compound  symmetry  case  functional  result
pyrochlore Lu2V2O7  Fd-3m  -  Boltzmann equation in the hybrid HSE06  phonon ⟨Γ/ω⟩ at 300 K (HSE06, BTE) 17.21 %
rhombohedral NaSbTe2  R-3m, rhombohedral  -  Boltzmann equation in the hybrid HSE06  phonon ⟨Γ/ω⟩ at 300 K (HSE06, BTE) 19.36 %
SrAg2GeS4  I222  temperature: 300  Boltzmann equation in the hybrid HSE06  phonon ⟨Γ/ω⟩ at 300 K (HSE06, BTE) 14.17 %
Cu2MoO5  C2/m  temperature: 300  Boltzmann equation in the hybrid HSE06  phonon ⟨Γ/ω⟩ at 300 K (HSE06, BTE) 6.30 %
orthorhombic Y3PdO  Pnma, orthorhombic  temperature: 300  Boltzmann equation in the hybrid HSE06  phonon ⟨Γ/ω⟩ at 300 K (HSE06, BTE) 2.46 %; wave-like tunneling fraction of κL at 300 K from the Boltzmann transport equation with HSE06 12.39 %
ScVO3  Ibca  temperature: 300, grain: 50  Boltzmann equation in the hybrid HSE06  phonon ⟨Γ/ω⟩ at 300 K (HSE06, BTE) 1.17 %; wave-like tunneling fraction of κL at 300 K from the Boltzmann transport equation with HSE06 6.37 %
BaMn2O(PO4)2  C2  temperature: 300  Boltzmann equation in the hybrid HSE06  phonon ⟨Γ/ω⟩ at 300 K (HSE06, BTE) 2.08 %; wave-like tunneling fraction of κL at 300 K from the Boltzmann transport equation with HSE06 8.93 %
tetragonal Li2VF6  P42/mnm, tetragonal  -  Boltzmann equation in the hybrid HSE06  phonon ⟨Γ/ω⟩ at 300 K (HSE06, BTE) 12.09 %
monoclinic Cu2NiSiO5  C2/m, monoclinic  temperature: 300  Boltzmann equation in the hybrid HSE06  phonon ⟨Γ/ω⟩ at 300 K (HSE06, BTE) 2.92 %; wave-like tunneling fraction of κL at 300 K from the Boltzmann transport equation with HSE06 8.79 %
orthorhombic Y2CrSbO7  Imma, orthorhombic  temperature: 300  Boltzmann equation in the hybrid HSE06  phonon ⟨Γ/ω⟩ at 300 K (HSE06, BTE) 3.81 %; wave-like tunneling fraction of κL at 300 K from the Boltzmann transport equation with HSE06 19.10 %
tetragonal potassium tetrabromoplatinate(II)  P4/mmm, tetragonal  temperature: 300  Boltzmann equation in the hybrid HSE06  phonon ⟨Γ/ω⟩ at 300 K (HSE06, BTE) 12.62 %
monoclinic Y2GeP  C2/m, monoclinic  temperature: 300  Boltzmann equation in the hybrid HSE06  phonon ⟨Γ/ω⟩ at 300 K (HSE06, BTE) 0.76 %; wave-like tunneling fraction of κL at 300 K from the Boltzmann transport equation with HSE06 1.60 %
olivine lithium iron phosphate  -  temperature: 300  Boltzmann equation in the hybrid HSE06  phonon ⟨Γ/ω⟩ at 300 K (HSE06, BTE) 5.94 %; wave-like tunneling fraction of κL at 300 K from the Boltzmann transport equation with HSE06 20.84 %
tetragonal AgHg2InSe4  I-42m, tetragonal  temperature: 300  Boltzmann equation in the hybrid HSE06  phonon ⟨Γ/ω⟩ at 300 K (HSE06, BTE) 4.83 %; wave-like tunneling fraction of κL at 300 K from the Boltzmann transport equation with HSE06 10.91 %
orthorhombic K3AuTe  Cmcm, orthorhombic  -  Boltzmann equation in the hybrid HSE06  phonon ⟨Γ/ω⟩ at 300 K (HSE06, BTE) 7.78 %
monoclinic CaV4O6  C2/c, monoclinic  temperature: 300  Boltzmann equation in the hybrid HSE06  phonon ⟨Γ/ω⟩ at 300 K (HSE06, BTE) 1.51 %; wave-like tunneling fraction of κL at 300 K from the Boltzmann transport equation with HSE06 6.43 %
Hg4CdSe5  I-4m2  temperature: 300  Boltzmann equation in the hybrid HSE06  phonon ⟨Γ/ω⟩ at 300 K (HSE06, BTE) 5.19 %
delafossite cuprous ferrite  -  temperature: 300  Boltzmann equation in the hybrid HSE06  phonon ⟨Γ/ω⟩ at 300 K (HSE06, BTE) 1.90 %; wave-like tunneling fraction of κL at 300 K from the Boltzmann transport equation with HSE06 1.00 %
HfV3O9  Cc  -  Boltzmann equation in the hybrid HSE06  phonon ⟨Γ/ω⟩ at 300 K (HSE06, BTE) 9.31 %
cubic ZrVF6  Fm-3m, cubic  temperature: 300  Boltzmann equation in the hybrid HSE06  phonon ⟨Γ/ω⟩ at 300 K (HSE06, BTE) 4.40 %; wave-like tunneling fraction of κL at 300 K from the Boltzmann transport equation with HSE06 12.00 %
stannite Cu2HgGeTe4  -  temperature: 300  Boltzmann equation in the hybrid HSE06  phonon ⟨Γ/ω⟩ at 300 K (HSE06, BTE) 2.48 %; wave-like tunneling fraction of κL at 300 K from the Boltzmann transport equation with HSE06 2.83 %
Ni2P2O7  C2/m  -  Boltzmann equation in the hybrid HSE06  phonon ⟨Γ/ω⟩ at 300 K (HSE06, BTE) 18.42 %
orthorhombic cobalt dititanate  Cmcm, orthorhombic  temperature: 300  Boltzmann equation in the hybrid HSE06  phonon ⟨Γ/ω⟩ at 300 K (HSE06, BTE) 3.33 %; wave-like tunneling fraction of κL at 300 K from the Boltzmann transport equation with HSE06 8.66 %
orthorhombic La2ZrO5  Pnma, orthorhombic  -  Boltzmann equation in the hybrid HSE06  phonon ⟨Γ/ω⟩ at 300 K (HSE06, BTE) 10.25 %
Rb3CuO2  P21/c  -  Boltzmann equation in the hybrid HSE06  phonon ⟨Γ/ω⟩ at 300 K (HSE06, BTE) 8.60 %
MnV2O5  Cmcm  temperature: 300  Boltzmann equation in the hybrid HSE06  phonon ⟨Γ/ω⟩ at 300 K (HSE06, BTE) 2.42 %; wave-like tunneling fraction of κL at 300 K from the Boltzmann transport equation with HSE06 6.69 %